Relaxed structures from a DFT study of H on N's site at the threading mixed (a+c) dislocation in AlN (P63mc)

They can include metastable forms and reference structures, such as a clean host or a free molecule. Learned potentials proposed many of the starting structures, and made any amorphous part.

The defect in the dipole's cell (Al336HN335, charge -2), relaxed in r2SCAN:
672
Lattice="18.421 -18.8895 1.8583 18.7425 18.8895 -2.6399 0 0 9.9566" pbc="T T T"
N 21.305 8.988 -1.512
N 22.895 11.655 -1.519
Al 27.482 7.222 -1.383
N 19.829 11.712 -1.392
N 16.695 11.787 -1.437
Al 25.933 9.845 -1.247
Al 13.472 9.995 -1.208
N 18.523 14.444 -1.176
N 21.589 14.379 -1.236
N 15.369 14.607 -1.157
Al 24.43 7.198 -1.068
Al 26.071 4.557 -1.037
Al 15.096 7.234 -1.022
Al 22.868 9.869 -0.98
Al 24.462 12.516 -0.992
Al 18.244 7.235 -0.889
Al 21.358 7.206 -0.906
Al 19.773 9.908 -0.875
Al 16.63 9.959 -0.941
Al 15.116 12.748 -0.891
N 20.433 17.113 -0.912
Al 27.899 1.978 -0.786
Al 16.823 4.533 -0.812
Al 19.948 4.527 -0.78
Al 23.032 4.514 -0.848
Al 21.406 12.574 -0.788
N 17.369 17.206 -0.845
Al 24.839 1.832 -0.7
Al 18.293 12.627 -0.744
Al 31.385 1.212 -0.627
Al 18.669 1.829 -0.596
Al 21.756 1.818 -0.626
Al 29.587 -0.599 -0.52
Al 34.52 1.034 -0.548
Al 20.109 15.297 -0.514
Al 17.021 15.376 -0.485
Al 28.537 -3.555 -0.167
N 31.881 4.679 -0.24
Al 18.956 18.031 -0.183
Al 9.446 0.457 -0.067
Al 33.41 3.7 -0.032
N 7.089 4.4 -0.019
Al 6.564 0.779 0.073
Al 3.512 0.871 0.102
Al 13.171 -3.681 0.244
Al 30.274 -6.119 0.293
N 8.814 7.063 0.264
Al 5.43 3.534 0.4
N 29 4.612 0.372
N 10.359 9.841 0.359
N 10.374 4.26 0.464
N 27.441 7.233 0.497
Al 8.621 3.434 0.598
N 11.958 7.109 0.612
N 25.897 9.87 0.638
Al 11.76 -6.379 0.729
N 8.725 -4.676 0.657
Al 7.18 6.194 0.682
N 13.51 9.959 0.71
N 7.172 -7.285 0.816
Al 30.574 3.817 0.793
N 26.057 4.543 0.845
N 24.414 7.201 0.82
N 13.671 4.416 0.945
Al 29.02 6.372 0.923
N 15.118 7.208 0.892
N 22.85 9.884 0.912
N 24.418 12.554 0.896
Al 10.249 -9.031 1.002
Al 10.276 -3.879 1.022
N 23.04 4.504 1.046
Al 10.358 6.125 1.01
N 18.261 7.222 1.016
N 21.361 7.203 0.991
N 16.656 9.947 0.967
N 19.776 9.911 1.026
N 15.17 12.74 1.017
N 27.932 1.925 1.104
N 16.845 4.507 1.096
N 19.965 4.513 1.121
Al 11.923 8.986 1.128
Al 27.469 8.989 1.065
N 21.383 12.598 1.11
Al 8.742 -6.424 1.227
N 5.839 -4.583 1.197
N 32.752 -1.51 1.202
N 24.857 1.814 1.2
N 18.297 12.638 1.163
N 34.523 1.102 1.349
N 31.39 1.422 1.265
N 12.496 1.616 1.321
N 15.597 1.771 1.301
N 18.687 1.809 1.306
N 21.774 1.804 1.274
Al 25.981 6.327 1.324
Al 13.479 11.841 1.265
N 26.64 -0.858 1.431
N 29.575 -0.582 1.36
Al 27.63 3.715 1.402
Al 13.547 6.273 1.39
Al 24.405 8.974 1.39
Al 15.053 9.053 1.436
N 20.099 15.338 1.383
N 17.096 15.417 1.403
N 7.808 -1.975 1.517
N 20.495 -0.903 1.501
N 23.571 -0.903 1.464
Al 12.152 3.45 1.525
Al 22.922 6.301 1.549
N 4.753 -1.837 1.64
N 11.316 -1.334 1.637
N 14.34 -0.99 1.632
N 17.418 -0.911 1.554
Al 24.613 3.618 1.633
Al 16.699 6.334 1.585
Al 19.826 6.321 1.632
Al 18.203 9.032 1.589
Al 21.323 8.991 1.569
Al 22.912 11.646 1.569
Al 16.67 11.751 1.628
N 22.322 -14.394 1.726
N 19.205 -3.609 1.731
N 22.279 -3.619 1.681
N 25.365 -3.606 1.69
N 28.465 -3.536 1.74
Al 15.312 3.596 1.702
Al 21.54 3.612 1.739
Al 19.826 11.692 1.686
N 18.934 18.081 1.712
N 19.212 -14.332 1.763
N 20.901 -6.32 1.846
N 24.008 -6.338 1.845
Al 7.396 -3.755 1.754
Al 32.295 -3.314 1.793
Al 34.358 -0.719 1.782
N 9.417 0.485 1.796
Al 26.462 0.962 1.84
Al 18.439 3.624 1.762
N 33.385 3.797 1.841
Al 21.589 14.355 1.85
N 16.151 -14.268 1.937
N 24.06 -11.755 1.912
N 20.919 -11.691 1.877
N 22.518 -9.033 1.905
N 16.152 -3.629 1.86
Al 31.327 -0.534 1.872
Al 23.359 0.909 1.903
Al 29.542 1.297 1.913
Al 18.544 14.409 1.91
Al 15.526 14.507 1.92
Al 18.862 -17.961 2.017
N 17.825 -11.644 1.997
N 25.654 -9.064 1.992
N 19.408 -8.994 1.956
N 17.818 -6.306 1.956
N 27.137 -6.314 1.952
Al 4.416 -3.645 2.019
N 6.572 0.816 1.963
Al 14.121 0.843 2.002
N 3.53 0.901 1.999
Al 17.185 0.907 1.976
Al 20.268 0.91 1.95
N 16.328 -8.978 2.146
N 13.144 -3.757 2.11
Al 22.074 -1.804 2.138
Al 25.164 -1.785 2.115
Al 28.265 -1.711 2.083
Al 33.026 2.017 2.109
Al 20.734 -15.293 2.248
N 14.764 -6.341 2.195
N 30.297 -6.288 2.209
Al 18.996 -1.798 2.186
Al 11.177 0.527 2.178
Al 20.418 17.083 2.169
Al 17.368 17.157 2.238
Al 17.669 -15.242 2.35
N 14.763 -11.605 2.284
Al 20.773 -4.509 2.344
Al 23.863 -4.513 2.326
Al 15.933 -1.818 2.276
Al 9.489 -1.478 2.344
Al 6.362 -1.018 2.304
N 5.45 3.567 2.307
Al 22.461 -12.623 2.427
Al 17.716 -4.504 2.443
Al 26.983 -4.466 2.382
Al 12.894 -1.967 2.401
Al 3.274 -0.92 2.382
Al 19.365 -12.578 2.475
Al 20.963 -9.907 2.504
Al 24.077 -9.946 2.52
N 13.257 -8.977 2.473
Al 19.38 -7.202 2.513
Al 22.47 -7.223 2.453
Al 25.596 -7.226 2.511
N 8.636 3.436 2.49
Al 17.885 -9.88 2.632
N 11.71 -6.348 2.607
Al 30.125 -4.381 2.563
N 30.43 3.734 2.567
N 7.201 6.205 2.591
Al 16.309 -12.536 2.681
N 11.721 -11.607 2.704
Al 27.215 -9.979 2.687
Al 16.33 -7.203 2.7
Al 28.738 -7.183 2.706
Al 14.707 -4.551 2.659
Al 8.199 1.597 2.657
Al 5.122 1.742 2.68
Al 2.046 1.809 2.708
N 10.15 -3.666 2.791
N 28.952 6.354 2.804
Al 14.831 -9.857 2.906
N 10.2 -9.005 2.882
Al 31.962 4.623 2.872
N 10.41 6.115 2.933
N 27.419 8.97 2.949
Al 13.288 -7.214 3.029
Al 7.092 4.368 3.046
N 11.961 8.951 3.047
Al 13.292 -12.491 3.085
N 8.689 -6.369 3.105
Al 11.704 -4.561 3.12
N 25.925 6.299 3.212
N 13.544 11.805 3.181
Al 11.781 -9.866 3.295
N 27.528 3.652 3.27
N 13.58 6.246 3.301
Al 8.787 7.068 3.327
N 15.085 9.033 3.348
N 24.367 8.96 3.28
N 12.138 3.45 3.418
N 22.882 6.279 3.445
Al 10.337 9.872 3.432
Al 10.26 -7.26 3.474
N 24.546 3.583 3.527
Al 10.412 4.298 3.547
Al 29.092 4.601 3.488
N 16.701 6.312 3.491
N 19.806 6.301 3.534
N 18.212 9.022 3.495
N 21.307 8.986 3.466
N 16.708 11.748 3.544
N 22.897 11.654 3.46
N 7.3 -3.669 3.619
N 15.293 3.568 3.609
N 21.493 3.582 3.639
Al 27.483 7.221 3.595
N 19.834 11.706 3.586
N 32.627 -3.17 3.682
N 34.386 -0.627 3.651
N 31.37 -0.5 3.727
N 26.411 0.931 3.744
N 18.407 3.596 3.666
Al 11.94 7.137 3.673
Al 25.933 9.845 3.731
N 21.595 14.378 3.744
Al 8.847 -4.634 3.774
N 23.306 0.876 3.805
N 29.516 1.266 3.802
Al 13.474 9.986 3.766
N 18.541 14.437 3.814
N 15.499 14.467 3.795
N 18.877 -17.925 3.918
Al 7.221 -7.271 3.914
N 4.363 -3.598 3.909
N 14.095 0.804 3.898
N 17.149 0.871 3.875
N 20.222 0.877 3.851
Al 26.07 4.558 3.942
Al 24.43 7.198 3.911
N 22.029 -1.834 4.04
N 25.123 -1.812 4.018
N 28.24 -1.72 3.986
N 33.032 2.068 3.995
Al 13.647 4.467 4.006
Al 15.096 7.229 3.957
Al 16.637 9.938 4.042
Al 22.869 9.869 3.998
Al 24.462 12.516 3.987
N 20.749 -15.265 4.149
N 18.951 -1.832 4.085
N 11.158 0.552 4.052
Al 23.032 4.514 4.13
Al 18.247 7.229 4.091
Al 21.359 7.204 4.073
Al 19.775 9.904 4.104
Al 15.138 12.691 4.104
N 20.435 17.109 4.07
N 17.365 17.178 4.141
N 17.673 -15.201 4.241
N 20.731 -4.534 4.241
N 23.825 -4.539 4.23
N 15.89 -1.859 4.172
Al 32.824 -1.458 4.217
N 9.434 -1.377 4.244
N 6.31 -0.963 4.205
Al 27.885 1.988 4.203
Al 16.823 4.531 4.166
Al 19.949 4.525 4.199
Al 18.293 12.619 4.229
Al 21.406 12.573 4.191
N 22.467 -12.604 4.328
Al 5.857 -4.606 4.295
N 17.667 -4.534 4.336
N 26.935 -4.496 4.288
N 12.875 -2.024 4.279
N 3.233 -0.87 4.281
Al 24.837 1.832 4.278
N 19.361 -12.557 4.369
N 20.949 -9.902 4.402
N 24.075 -9.948 4.426
N 19.347 -7.213 4.408
N 22.447 -7.235 4.355
N 25.582 -7.249 4.421
N 30.008 -4.507 4.434
Al 29.605 -0.575 4.438
Al 31.387 1.255 4.379
Al 12.499 1.688 4.391
Al 15.582 1.805 4.376
Al 18.669 1.828 4.382
Al 21.756 1.818 4.352
N 17.859 -9.872 4.523
N 14.641 -4.588 4.542
Al 23.565 -0.889 4.543
Al 26.648 -0.842 4.51
Al 34.538 1.057 4.45
N 8.151 1.66 4.548
Al 17.012 15.348 4.502
Al 20.112 15.294 4.467
N 16.292 -12.506 4.566
N 27.227 -10.003 4.602
N 16.282 -7.216 4.588
N 28.73 -7.243 4.618
Al 7.756 -2.048 4.617
Al 17.407 -0.886 4.632
Al 20.483 -0.887 4.579
N 5.087 1.789 4.578
N 2.013 1.854 4.606
Al 17.391 -17.007 4.65
Al 4.727 -1.869 4.719
Al 11.289 -1.211 4.733
Al 14.329 -0.945 4.708
N 31.874 4.684 4.74
Al 19.248 -14.363 4.847
Al 22.343 -14.42 4.802
N 14.79 -9.857 4.791
Al 19.2 -3.593 4.812
Al 22.273 -3.604 4.759
Al 25.367 -3.59 4.768
Al 28.513 -3.549 4.834
Al 18.946 18.024 4.787
N 13.228 -7.24 4.913
Al 20.902 -6.307 4.924
Al 24.006 -6.321 4.918
Al 16.155 -3.603 4.946
Al 9.447 0.457 4.911
Al 33.41 3.718 4.95
Al 16.209 -14.303 5.03
N 13.249 -12.487 4.962
Al 24.058 -11.759 4.983
Al 20.936 -11.7 4.957
Al 19.423 -8.99 5.038
Al 22.52 -9.026 4.981
Al 17.828 -6.293 5.04
Al 27.137 -6.283 5.016
N 11.616 -4.639 4.988
N 7.09 4.401 4.96
Al 17.861 -11.657 5.084
Al 25.644 -9.05 5.061
Al 6.566 0.779 5.052
Al 3.516 0.872 5.08
N 11.732 -9.883 5.177
Al 16.358 -8.976 5.236
Al 13.171 -3.681 5.223
N 8.815 7.064 5.243
Al 14.786 -6.321 5.29
Al 30.255 -6.175 5.273
N 28.993 4.613 5.35
N 10.36 9.846 5.342
Al 14.819 -11.624 5.379
N 10.2 -7.288 5.353
Al 5.431 3.535 5.379
N 10.374 4.26 5.443
N 27.438 7.234 5.475
Al 13.3 -8.99 5.568
N 8.726 -4.676 5.635
Al 8.622 3.434 5.577
N 11.958 7.109 5.59
N 25.895 9.871 5.616
Al 11.76 -6.379 5.707
Al 32.165 -3.494 5.682
Al 7.181 6.195 5.661
N 13.511 9.961 5.686
Al 11.778 -11.633 5.804
N 7.173 -7.286 5.795
Al 30.566 3.829 5.779
N 26.06 4.54 5.825
N 24.413 7.201 5.799
N 13.672 4.416 5.923
Al 29.016 6.373 5.901
N 15.118 7.21 5.871
N 22.848 9.885 5.891
N 24.415 12.556 5.875
Al 10.248 -9.031 5.98
Al 10.276 -3.879 6.001
N 23.04 4.505 6.024
Al 10.358 6.126 5.989
N 18.259 7.227 5.996
N 21.36 7.204 5.969
Al 27.467 8.99 6.044
N 19.772 9.915 6.005
N 16.648 9.96 5.953
N 15.128 12.771 6.031
N 32.743 -1.561 6.095
N 27.935 1.917 6.094
N 16.845 4.508 6.075
N 19.965 4.515 6.1
Al 11.922 8.986 6.106
N 18.284 12.643 6.136
N 21.376 12.6 6.089
Al 8.742 -6.424 6.205
N 5.841 -4.583 6.176
N 24.858 1.813 6.178
N 29.589 -0.61 6.324
N 34.525 1.069 6.348
N 31.396 1.4 6.267
N 12.497 1.616 6.3
N 15.597 1.771 6.28
N 18.688 1.81 6.285
N 21.774 1.804 6.253
Al 25.981 6.326 6.303
Al 13.456 11.835 6.255
N 23.572 -0.903 6.442
N 26.643 -0.858 6.407
Al 27.633 3.709 6.387
Al 13.547 6.274 6.369
Al 24.403 8.975 6.369
Al 15.05 9.056 6.418
N 20.065 15.338 6.365
N 16.995 15.411 6.409
N 17.373 -16.948 6.547
N 7.809 -1.975 6.496
N 17.419 -0.911 6.532
N 20.496 -0.902 6.48
Al 12.152 3.45 6.503
Al 22.921 6.301 6.527
Al 21.32 8.994 6.548
Al 22.907 11.649 6.548
N 4.755 -1.838 6.62
N 11.316 -1.334 6.615
N 14.34 -0.99 6.61
Al 24.613 3.618 6.611
Al 16.699 6.335 6.564
Al 19.825 6.323 6.611
Al 18.198 9.039 6.569
Al 16.656 11.776 6.614
N 22.324 -14.393 6.705
N 19.216 -14.327 6.742
Al 7.397 -3.755 6.733
N 19.207 -3.609 6.709
N 22.283 -3.618 6.659
N 25.376 -3.606 6.67
N 28.489 -3.524 6.726
Al 34.311 -0.777 6.742
Al 15.312 3.596 6.681
Al 18.439 3.625 6.74
Al 21.54 3.612 6.718
Al 19.816 11.699 6.663
N 18.916 18.079 6.683
N 20.902 -6.319 6.824
N 24.011 -6.337 6.823
N 16.152 -3.629 6.838
Al 31.341 -0.646 6.848
N 9.418 0.485 6.774
Al 26.461 0.96 6.82
N 33.386 3.79 6.82
Al 21.569 14.358 6.827
N 16.154 -14.259 6.916
N 24.061 -11.754 6.891
N 20.92 -11.689 6.856
N 19.409 -8.993 6.934
N 22.519 -9.032 6.884
N 17.819 -6.305 6.934
N 27.143 -6.311 6.928
N 6.573 0.816 6.941
Al 20.268 0.91 6.929
Al 23.359 0.909 6.881
Al 29.557 1.256 6.878
Al 18.493 14.412 6.882
Al 15.37 14.565 6.891
Al 18.868 -17.958 6.995
N 17.826 -11.642 6.976
N 25.655 -9.062 6.97
Al 4.418 -3.646 6.998
Al 14.121 0.844 6.981
N 3.531 0.9 6.978
Al 17.186 0.907 6.954
N 16.329 -8.977 7.125
N 13.143 -3.758 7.088
Al 22.075 -1.803 7.117
Al 25.166 -1.785 7.093
Al 28.263 -1.707 7.065
Al 33.025 2.003 7.077
Al 20.405 17.084 7.144
Al 20.736 -15.292 7.226
N 14.763 -6.34 7.173
N 30.307 -6.301 7.174
Al 18.997 -1.797 7.165
Al 11.177 0.527 7.156
Al 17.355 17.163 7.214
Al 17.673 -15.233 7.331
N 14.762 -11.603 7.263
Al 20.775 -4.509 7.322
Al 23.87 -4.513 7.305
Al 15.933 -1.818 7.254
Al 9.488 -1.478 7.322
Al 6.361 -1.018 7.283
N 5.451 3.567 7.286
Al 22.462 -12.622 7.405
Al 22.472 -7.221 7.432
Al 17.717 -4.503 7.422
Al 27.004 -4.464 7.367
Al 12.894 -1.967 7.379
Al 3.273 -0.921 7.361
Al 19.367 -12.575 7.453
Al 20.964 -9.906 7.483
Al 24.079 -9.944 7.499
N 13.256 -8.976 7.452
Al 19.381 -7.201 7.491
Al 25.6 -7.223 7.488
Al 30.21 -4.376 7.492
N 8.637 3.436 7.468
Al 17.886 -9.878 7.611
N 11.709 -6.347 7.585
Al 14.707 -4.551 7.637
Al 8.199 1.597 7.636
N 30.43 3.742 7.551
N 7.202 6.206 7.569
Al 16.31 -12.531 7.66
N 11.718 -11.604 7.683
Al 27.216 -9.976 7.667
Al 16.33 -7.202 7.679
Al 28.742 -7.172 7.694
Al 5.122 1.741 7.658
Al 2.045 1.806 7.685
N 10.148 -3.666 7.771
N 28.951 6.356 7.782
Al 14.83 -9.855 7.885
N 10.198 -9.004 7.861
Al 31.966 4.622 7.851
N 10.411 6.116 7.911
N 27.418 8.971 7.928
Al 13.288 -7.214 8.008
Al 7.093 4.369 8.024
N 11.963 8.955 8.024
Al 13.289 -12.486 8.064
N 8.687 -6.369 8.084
Al 11.703 -4.56 8.099
N 25.926 6.299 8.191
N 13.535 11.815 8.17
Al 11.779 -9.864 8.274
N 27.533 3.649 8.254
N 13.58 6.248 8.279
Al 8.788 7.07 8.305
N 15.083 9.041 8.328
N 24.367 8.96 8.258
N 12.138 3.451 8.396
N 22.881 6.279 8.423
Al 10.341 9.881 8.407
Al 10.258 -7.259 8.452
H 32.707 -3.047 8.538
N 24.547 3.583 8.504
Al 10.412 4.299 8.526
Al 29.094 4.606 8.468
N 16.7 6.315 8.469
N 19.804 6.305 8.512
N 18.206 9.033 8.472
N 7.295 -3.668 8.598
N 34.316 -0.693 8.642
N 15.293 3.569 8.587
N 18.407 3.597 8.644
N 21.492 3.583 8.617
N 31.353 -0.613 8.724
N 26.413 0.929 8.723
Al 11.94 7.14 8.651
Al 8.843 -4.634 8.753
N 20.222 0.878 8.83
N 23.307 0.877 8.783
N 29.528 1.228 8.768
N 18.877 -17.931 8.894
Al 7.218 -7.27 8.892
N 4.351 -3.597 8.889
N 14.095 0.805 8.876
N 17.149 0.871 8.853
N 22.028 -1.834 9.018
N 25.119 -1.812 8.996
N 28.225 -1.723 8.967
N 11.157 0.553 9.03
N 33.019 2.043 8.959
Al 13.647 4.468 8.984
N 20.749 -15.267 9.127
N 18.951 -1.832 9.063
N 17.673 -15.208 9.222
N 20.732 -4.534 9.22
N 23.826 -4.539 9.207
N 15.89 -1.859 9.15
N 9.432 -1.377 9.222
N 6.306 -0.963 9.184
N 19.36 -12.558 9.348
N 22.467 -12.604 9.306
N 22.447 -7.235 9.333
Al 5.849 -4.604 9.274
N 17.668 -4.534 9.314
N 26.938 -4.497 9.268
N 30.025 -4.491 9.334
N 12.874 -2.024 9.257
Al 32.788 -1.536 9.304
N 3.224 -0.871 9.259
N 20.949 -9.903 9.381
N 24.076 -9.948 9.404
N 19.347 -7.213 9.386
N 25.583 -7.249 9.398
Al 12.499 1.689 9.369
Al 15.582 1.805 9.354
N 16.293 -12.508 9.545
N 17.859 -9.873 9.502
N 14.642 -4.588 9.52
Al 23.563 -0.889 9.521
Al 26.64 -0.843 9.492
N 8.149 1.659 9.526
Al 17.389 -17.019 9.627
N 27.229 -10 9.581
N 16.282 -7.216 9.566
N 28.739 -7.227 9.604
Al 7.753 -2.047 9.596
Al 17.407 -0.886 9.61
Al 20.482 -0.886 9.558
N 5.084 1.788 9.556
N 2.007 1.852 9.584
Al 22.273 -3.605 9.736
Al 25.37 -3.591 9.744
Al 4.721 -1.868 9.698
Al 11.288 -1.211 9.711
Al 14.329 -0.945 9.687
Al 19.247 -14.366 9.826
Al 22.342 -14.42 9.78
N 14.79 -9.858 9.77
Al 19.2 -3.593 9.79
N 13.251 -12.488 9.94
Al 20.935 -11.701 9.935
N 13.228 -7.24 9.891
Al 20.902 -6.307 9.902
Al 24.006 -6.321 9.896
Al 16.155 -3.603 9.924
Al 16.209 -14.307 10.008
Al 24.058 -11.759 9.961
Al 19.423 -8.991 10.016
Al 22.52 -9.026 9.959
Al 25.645 -9.049 10.039
Al 17.829 -6.293 10.019
Al 27.138 -6.281 9.996
N 11.617 -4.64 9.967
Al 17.861 -11.658 10.063
N 11.732 -9.883 10.155
Al 16.358 -8.976 10.214
N 10.2 -7.288 10.331
Al 14.786 -6.321 10.268
Al 14.82 -11.624 10.357
Al 13.301 -8.99 10.546
Al 11.779 -11.634 10.781
N 17.36 -16.966 11.522
